Relaxed structures from a DFT study of TaAl3 (I4/mmm); D022 structure, in compression along [110]

They can include metastable forms, forms that only their symmetry keeps from distorting, and reference structures, such as a clean host or a free molecule. Many lattices were held, and may come from another functional.

The crystal (TaAl3), relaxed in r2SCAN with its compressive strain held at 0.8% and its other strains free:
{"group": "Fmmm", "cell": {"a": 5.377, "b": 5.424, "c": 8.507}, "sites": [["Al", "4b", 0, 0, 0.5], ["Al", "8f", 0.25, 0.25, 0.25], ["Ta", "4a", 0, 0, 0]]}

The crystal (TaAl3), relaxed in r2SCAN with its compressive strain held at 2% and its other strains free:
{"group": "Fmmm", "cell": {"a": 5.312, "b": 5.429, "c": 8.526}, "sites": [["Al", "4b", 0, 0, 0.5], ["Al", "8f", 0.25, 0.25, 0.25], ["Ta", "4a", 0, 0, 0]]}

The crystal (TaAl3), relaxed in r2SCAN with its compressive strain held at 4% and its other strains free:
{"group": "Fmmm", "cell": {"a": 5.204, "b": 5.44, "c": 8.557}, "sites": [["Al", "4b", 0, 0, 0.5], ["Al", "8f", 0.25, 0.25, 0.25], ["Ta", "4a", 0, 0, 0]]}

The crystal (TaAl3), relaxed in r2SCAN with its compressive strain held at 6% and its other strains free:
{"group": "Fmmm", "cell": {"a": 5.095, "b": 5.448, "c": 8.587}, "sites": [["Al", "4b", 0, 0, 0.5], ["Al", "8f", 0.25, 0.25, 0.25], ["Ta", "4a", 0, 0, 0]]}

The crystal (TaAl3), relaxed in r2SCAN with its compressive strain held at 8% and its other strains free:
{"group": "Fmmm", "cell": {"a": 4.987, "b": 5.46, "c": 8.618}, "sites": [["Al", "4b", 0, 0, 0.5], ["Al", "8f", 0.25, 0.25, 0.25], ["Ta", "4a", 0, 0, 0]]}

The crystal (TaAl3), relaxed in r2SCAN with its compressive strain held at 10% and its other strains free:
{"group": "Fmmm", "cell": {"a": 4.879, "b": 5.467, "c": 8.648}, "sites": [["Al", "4b", 0, 0, 0.5], ["Al", "8f", 0.25, 0.25, 0.25], ["Ta", "4a", 0, 0, 0]]}

The crystal (TaAl3), relaxed in r2SCAN with its compressive strain held at 12% and its other strains free:
{"group": "Fmmm", "cell": {"a": 4.77, "b": 5.482, "c": 8.679}, "sites": [["Al", "4b", 0, 0, 0.5], ["Al", "8f", 0.25, 0.25, 0.25], ["Ta", "4a", 0, 0, 0]]}

The crystal (TaAl3), relaxed in r2SCAN with its compressive strain held at 14% and its other strains free:
{"group": "Fmmm", "cell": {"a": 4.662, "b": 5.488, "c": 8.707}, "sites": [["Al", "4b", 0, 0, 0.5], ["Al", "8f", 0.25, 0.25, 0.25], ["Ta", "4a", 0, 0, 0]]}

The crystal (TaAl3), relaxed in r2SCAN with its compressive strain held at 16% and its other strains free:
{"group": "Fmmm", "cell": {"a": 4.553, "b": 5.503, "c": 8.738}, "sites": [["Al", "4b", 0, 0, 0.5], ["Al", "8f", 0.25, 0.25, 0.25], ["Ta", "4a", 0, 0, 0]]}

The crystal (TaAl3), relaxed in r2SCAN with its compressive strain held at 18% and its other strains free:
{"group": "Fmmm", "cell": {"a": 4.445, "b": 5.509, "c": 8.764}, "sites": [["Al", "4b", 0, 0, 0.5], ["Al", "8f", 0.25, 0.25, 0.25], ["Ta", "4a", 0, 0, 0]]}

The crystal (TaAl3), relaxed in r2SCAN with its compressive strain held at 20% and its other strains free:
{"group": "Fmmm", "cell": {"a": 4.336, "b": 5.522, "c": 8.794}, "sites": [["Al", "4b", 0, 0, 0.5], ["Al", "8f", 0.25, 0.25, 0.25], ["Ta", "4a", 0, 0, 0]]}

The crystal (TaAl3), relaxed in r2SCAN with its compressive strain held at 22% and its other strains free:
{"group": "Fmmm", "cell": {"a": 4.228, "b": 5.528, "c": 8.818}, "sites": [["Al", "4b", 0, 0, 0.5], ["Al", "8f", 0.25, 0.25, 0.25], ["Ta", "4a", 0, 0, 0]]}

The crystal (TaAl3), relaxed in r2SCAN with its compressive strain held at 24% and its other strains free:
{"group": "Fmmm", "cell": {"a": 4.12, "b": 5.542, "c": 8.846}, "sites": [["Al", "4b", 0, 0, 0.5], ["Al", "8f", 0.25, 0.25, 0.25], ["Ta", "4a", 0, 0, 0]]}

The crystal (TaAl3), relaxed in r2SCAN with its compressive strain held at 26% and its other strains free:
{"group": "Fmmm", "cell": {"a": 4.011, "b": 5.562, "c": 8.88}, "sites": [["Al", "4b", 0, 0, 0.5], ["Al", "8f", 0.25, 0.25, 0.25], ["Ta", "4a", 0, 0, 0]]}

The crystal (TaAl3), relaxed in r2SCAN with its compressive strain held at 28% and its other strains free:
{"group": "Fmmm", "cell": {"a": 3.903, "b": 5.574, "c": 8.915}, "sites": [["Al", "4b", 0, 0, 0.5], ["Al", "8f", 0.25, 0.25, 0.25], ["Ta", "4a", 0, 0, 0]]}

The crystal (TaAl3), relaxed in r2SCAN with its compressive strain held at 30% and its other strains free:
{"group": "Fmmm", "cell": {"a": 3.794, "b": 5.604, "c": 8.965}, "sites": [["Al", "4b", 0, 0, 0.5], ["Al", "8f", 0.25, 0.25, 0.25], ["Ta", "4a", 0, 0, 0]]}

The crystal (TaAl3), relaxed in PBEsol with its compressive strain held at 0.8% and its other strains free:
{"group": "Fmmm", "cell": {"a": 5.373, "b": 5.421, "c": 8.515}, "sites": [["Al", "4b", 0, 0, 0.5], ["Al", "8f", 0.25, 0.25, 0.25], ["Ta", "4a", 0, 0, 0]]}

The crystal (TaAl3), relaxed in PBEsol with its compressive strain held at 2% and its other strains free:
{"group": "Fmmm", "cell": {"a": 5.308, "b": 5.427, "c": 8.534}, "sites": [["Al", "4b", 0, 0, 0.5], ["Al", "8f", 0.25, 0.25, 0.25], ["Ta", "4a", 0, 0, 0]]}

The crystal (TaAl3), relaxed in PBEsol with its compressive strain held at 4% and its other strains free:
{"group": "Fmmm", "cell": {"a": 5.2, "b": 5.438, "c": 8.566}, "sites": [["Al", "4b", 0, 0, 0.5], ["Al", "8f", 0.25, 0.25, 0.25], ["Ta", "4a", 0, 0, 0]]}

The crystal (TaAl3), relaxed in PBEsol with its compressive strain held at 6% and its other strains free:
{"group": "Fmmm", "cell": {"a": 5.092, "b": 5.446, "c": 8.595}, "sites": [["Al", "4b", 0, 0, 0.5], ["Al", "8f", 0.25, 0.25, 0.25], ["Ta", "4a", 0, 0, 0]]}

The crystal (TaAl3), relaxed in PBEsol with its compressive strain held at 8% and its other strains free:
{"group": "Fmmm", "cell": {"a": 4.983, "b": 5.461, "c": 8.627}, "sites": [["Al", "4b", 0, 0, 0.5], ["Al", "8f", 0.25, 0.25, 0.25], ["Ta", "4a", 0, 0, 0]]}

The crystal (TaAl3), relaxed in PBEsol with its compressive strain held at 10% and its other strains free:
{"group": "Fmmm", "cell": {"a": 4.875, "b": 5.468, "c": 8.656}, "sites": [["Al", "4b", 0, 0, 0.5], ["Al", "8f", 0.25, 0.25, 0.25], ["Ta", "4a", 0, 0, 0]]}

The crystal (TaAl3), relaxed in PBEsol with its compressive strain held at 12% and its other strains free:
{"group": "Fmmm", "cell": {"a": 4.767, "b": 5.483, "c": 8.687}, "sites": [["Al", "4b", 0, 0, 0.5], ["Al", "8f", 0.25, 0.25, 0.25], ["Ta", "4a", 0, 0, 0]]}

The crystal (TaAl3), relaxed in PBEsol with its compressive strain held at 14% and its other strains free:
{"group": "Fmmm", "cell": {"a": 4.658, "b": 5.492, "c": 8.714}, "sites": [["Al", "4b", 0, 0, 0.5], ["Al", "8f", 0.25, 0.25, 0.25], ["Ta", "4a", 0, 0, 0]]}

The crystal (TaAl3), relaxed in PBEsol with its compressive strain held at 16% and its other strains free:
{"group": "Fmmm", "cell": {"a": 4.55, "b": 5.507, "c": 8.744}, "sites": [["Al", "4b", 0, 0, 0.5], ["Al", "8f", 0.25, 0.25, 0.25], ["Ta", "4a", 0, 0, 0]]}

The crystal (TaAl3), relaxed in PBEsol with its compressive strain held at 18% and its other strains free:
{"group": "Fmmm", "cell": {"a": 4.442, "b": 5.516, "c": 8.771}, "sites": [["Al", "4b", 0, 0, 0.5], ["Al", "8f", 0.25, 0.25, 0.25], ["Ta", "4a", 0, 0, 0]]}

The crystal (TaAl3), relaxed in PBEsol with its compressive strain held at 20% and its other strains free:
{"group": "Fmmm", "cell": {"a": 4.333, "b": 5.527, "c": 8.799}, "sites": [["Al", "4b", 0, 0, 0.5], ["Al", "8f", 0.25, 0.25, 0.25], ["Ta", "4a", 0, 0, 0]]}

The crystal (TaAl3), relaxed in PBEsol with its compressive strain held at 22% and its other strains free:
{"group": "Fmmm", "cell": {"a": 4.225, "b": 5.538, "c": 8.826}, "sites": [["Al", "4b", 0, 0, 0.5], ["Al", "8f", 0.25, 0.25, 0.25], ["Ta", "4a", 0, 0, 0]]}

The crystal (TaAl3), relaxed in PBEsol with its compressive strain held at 24% and its other strains free:
{"group": "Fmmm", "cell": {"a": 4.117, "b": 5.552, "c": 8.854}, "sites": [["Al", "4b", 0, 0, 0.5], ["Al", "8f", 0.25, 0.25, 0.25], ["Ta", "4a", 0, 0, 0]]}

The crystal (TaAl3), relaxed in PBEsol with its compressive strain held at 26% and its other strains free:
{"group": "Fmmm", "cell": {"a": 4.008, "b": 5.577, "c": 8.891}, "sites": [["Al", "4b", 0, 0, 0.5], ["Al", "8f", 0.25, 0.25, 0.25], ["Ta", "4a", 0, 0, 0]]}

The crystal (TaAl3), relaxed in PBEsol with its compressive strain held at 28% and its other strains free:
{"group": "Fmmm", "cell": {"a": 3.9, "b": 5.584, "c": 8.921}, "sites": [["Al", "4b", 0, 0, 0.5], ["Al", "8f", 0.25, 0.25, 0.25], ["Ta", "4a", 0, 0, 0]]}

The crystal (TaAl3), relaxed in PBEsol with its compressive strain held at 30% and its other strains free:
{"group": "Fmmm", "cell": {"a": 3.792, "b": 5.625, "c": 8.975}, "sites": [["Al", "4b", 0, 0, 0.5], ["Al", "8f", 0.25, 0.25, 0.25], ["Ta", "4a", 0, 0, 0]]}

The crystal (TaAl3), relaxed in RPBE with its compressive strain held at 0.8% and its other strains free:
{"group": "Fmmm", "cell": {"a": 5.445, "b": 5.494, "c": 8.622}, "sites": [["Al", "4b", 0, 0, 0.5], ["Al", "8f", 0.25, 0.25, 0.25], ["Ta", "4a", 0, 0, 0]]}

The crystal (TaAl3), relaxed in RPBE with its compressive strain held at 2% and its other strains free:
{"group": "Fmmm", "cell": {"a": 5.38, "b": 5.5, "c": 8.641}, "sites": [["Al", "4b", 0, 0, 0.5], ["Al", "8f", 0.25, 0.25, 0.25], ["Ta", "4a", 0, 0, 0]]}

The crystal (TaAl3), relaxed in RPBE with its compressive strain held at 4% and its other strains free:
{"group": "Fmmm", "cell": {"a": 5.27, "b": 5.512, "c": 8.672}, "sites": [["Al", "4b", 0, 0, 0.5], ["Al", "8f", 0.25, 0.25, 0.25], ["Ta", "4a", 0, 0, 0]]}

The crystal (TaAl3), relaxed in RPBE with its compressive strain held at 6% and its other strains free:
{"group": "Fmmm", "cell": {"a": 5.16, "b": 5.524, "c": 8.703}, "sites": [["Al", "4b", 0, 0, 0.5], ["Al", "8f", 0.25, 0.25, 0.25], ["Ta", "4a", 0, 0, 0]]}

The crystal (TaAl3), relaxed in RPBE with its compressive strain held at 8% and its other strains free:
{"group": "Fmmm", "cell": {"a": 5.05, "b": 5.536, "c": 8.734}, "sites": [["Al", "4b", 0, 0, 0.5], ["Al", "8f", 0.25, 0.25, 0.25], ["Ta", "4a", 0, 0, 0]]}

The crystal (TaAl3), relaxed in RPBE with its compressive strain held at 10% and its other strains free:
{"group": "Fmmm", "cell": {"a": 4.94, "b": 5.548, "c": 8.765}, "sites": [["Al", "4b", 0, 0, 0.5], ["Al", "8f", 0.25, 0.25, 0.25], ["Ta", "4a", 0, 0, 0]]}

The crystal (TaAl3), relaxed in RPBE with its compressive strain held at 12% and its other strains free:
{"group": "Fmmm", "cell": {"a": 4.831, "b": 5.561, "c": 8.796}, "sites": [["Al", "4b", 0, 0, 0.5], ["Al", "8f", 0.25, 0.25, 0.25], ["Ta", "4a", 0, 0, 0]]}

The crystal (TaAl3), relaxed in RPBE with its compressive strain held at 14% and its other strains free:
{"group": "Fmmm", "cell": {"a": 4.721, "b": 5.574, "c": 8.826}, "sites": [["Al", "4b", 0, 0, 0.5], ["Al", "8f", 0.25, 0.25, 0.25], ["Ta", "4a", 0, 0, 0]]}

The crystal (TaAl3), relaxed in RPBE with its compressive strain held at 16% and its other strains free:
{"group": "Fmmm", "cell": {"a": 4.611, "b": 5.587, "c": 8.856}, "sites": [["Al", "4b", 0, 0, 0.5], ["Al", "8f", 0.25, 0.25, 0.25], ["Ta", "4a", 0, 0, 0]]}

The crystal (TaAl3), relaxed in RPBE with its compressive strain held at 18% and its other strains free:
{"group": "Fmmm", "cell": {"a": 4.501, "b": 5.599, "c": 8.886}, "sites": [["Al", "4b", 0, 0, 0.5], ["Al", "8f", 0.25, 0.25, 0.25], ["Ta", "4a", 0, 0, 0]]}

The crystal (TaAl3), relaxed in RPBE with its compressive strain held at 20% and its other strains free:
{"group": "Fmmm", "cell": {"a": 4.391, "b": 5.609, "c": 8.916}, "sites": [["Al", "4b", 0, 0, 0.5], ["Al", "8f", 0.25, 0.25, 0.25], ["Ta", "4a", 0, 0, 0]]}

The crystal (TaAl3), relaxed in RPBE with its compressive strain held at 22% and its other strains free:
{"group": "Fmmm", "cell": {"a": 4.282, "b": 5.62, "c": 8.945}, "sites": [["Al", "4b", 0, 0, 0.5], ["Al", "8f", 0.25, 0.25, 0.25], ["Ta", "4a", 0, 0, 0]]}

The crystal (TaAl3), relaxed in RPBE with its compressive strain held at 24% and its other strains free:
{"group": "Fmmm", "cell": {"a": 4.172, "b": 5.633, "c": 8.975}, "sites": [["Al", "4b", 0, 0, 0.5], ["Al", "8f", 0.25, 0.25, 0.25], ["Ta", "4a", 0, 0, 0]]}

The crystal (TaAl3), relaxed in RPBE with its compressive strain held at 26% and its other strains free:
{"group": "Fmmm", "cell": {"a": 4.062, "b": 5.658, "c": 9.014}, "sites": [["Al", "4b", 0, 0, 0.5], ["Al", "8f", 0.25, 0.25, 0.25], ["Ta", "4a", 0, 0, 0]]}

The crystal (TaAl3), relaxed in RPBE with its compressive strain held at 28% and its other strains free:
{"group": "Fmmm", "cell": {"a": 3.952, "b": 5.673, "c": 9.051}, "sites": [["Al", "4b", 0, 0, 0.5], ["Al", "8f", 0.25, 0.25, 0.25], ["Ta", "4a", 0, 0, 0]]}

The crystal (TaAl3), relaxed in RPBE with its compressive strain held at 30% and its other strains free:
{"group": "Fmmm", "cell": {"a": 3.843, "b": 5.711, "c": 9.104}, "sites": [["Al", "4b", 0, 0, 0.5], ["Al", "8f", 0.25, 0.25, 0.25], ["Ta", "4a", 0, 0, 0]]}
